[r²SCAN+rVV10] Sr4SbAs2 (#122): Sb 5s PDOS per atom integrated over occupied states = 1.8, occupied Sb 5s band centre relative to E_F = -7.99 eV, Sb 5p PDOS per atom integrated over occupied states = 4.7, occupied Sb 5p band centre relative to E_F = -1.01 eV, As 4s PDOS per atom integrated over occupied states = 1.8, occupied As 4s band centre relative to E_F = -9.09 eV
[r²SCAN] K7(P6O18)(NO3)·H2O (#1): elastic constant C45 = -1.2 GPa, elastic constant C46 = 0.4 GPa, elastic constant C56 = 1.6 GPa
[r²SCAN] Ta3GeC (#63): ratio of absorption cross-section to particle volume for a small sphere suspended in water at wavelengths of 400 to 700 nm = 13 μm²/μm³, ratio of absorption cross-section to particle volume for a small sphere suspended in water at wavelengths of 700 to 1350 nm = 3.9 μm²/μm³
[r²SCAN shifted to the HSE06 gap+SOC] Rb3IrH6 (#225): refractive index extrapolated to infinite wavelength = 1.81, high-frequency dielectric constant = 3.26, refractive index at a wavelength of 589 nm = 1.85, Abbe no. = 29, optical absorption edge at 1 μm⁻¹ (direct transitions only) = 4.96 eV, calculated E_onset − E_g = 0.81 eV
[r²SCAN+rVV10] Hg6TiAs4Cl7 (Pa-3): Cl 3p PDOS per atom integrated over occupied states = 5.6, occupied Cl 3p band centre relative to the VBM = -3.70 eV
[HSE] Al2VF9 (#164): largest absolute integrated magnetization in any V atomic sphere = 1.55 μB
[r²SCAN] SrSi7P10 (#1): mean atoms-in-molecules (AIM) charge on Sr = 1.58 e, mean atoms-in-molecules (AIM) charge on Si = 2.07 e, mean atoms-in-molecules (AIM) charge on P = -1.60 e
[r²SCAN] La2Au (#36): volume = 32.2 A^3/atom
[r²SCAN shifted to the HSE06 gap] Ag2TeF6 (#136): n_⊥c (λ = 589 nm) = 1.78, n (E ∥ c, λ = 589 nm) = 1.80
[r²SCAN] Hf2Nb3Ga4 (#14): ⟨V_Bader⟩(Hf) = 15.9 Å3, ⟨V_Bader⟩(Nb) = 16.6 Å3, ⟨V_Bader⟩(Ga) = 19.2 Å3
[r²SCAN] Cr2TeSe2 (#71): Se 4p PDOS per atom integrated over occupied states = 4.6, occupied Se 4p band centre relative to E_F = -3.38 eV
[r²SCAN+rVV10] C6H16F2N4O2 (P1): hole eff. mass (10° from a) = 26 m_0
[r²SCAN+rVV10] CsKReS4 (#11): calculated E_g (with SOC) = 0.00 eV
[r²SCAN] ordered Sr0.75Ca0.25Mg (#123): Fermi-level DOS projected onto Sr 4d orbitals (per eV per Sr atom) = 1.04, Fermi-level DOS projected onto Ca 3d orbitals (per eV per Ca atom) = 0.88
[r²SCAN] SmGa2 (#191): ratio of absorption cross-section to particle volume for a small sphere suspended in water at wavelengths of 400 to 700 nm = 13 μm²/μm³, ratio of absorption cross-section to particle volume for a small sphere suspended in water at wavelengths of 700 to 1350 nm = 6.7 μm²/μm³
[r²SCAN] Ba2P2O7 (P1): K/G = 2.17, longitudinal wave velocity = 4.69 km/s, v_t = 2.51 km/s, average sound speed v_avg = 2.80 km/s, Debye characteristic temperature = 336 K, glass limit of κ_lat = 0.88 W/(m·K)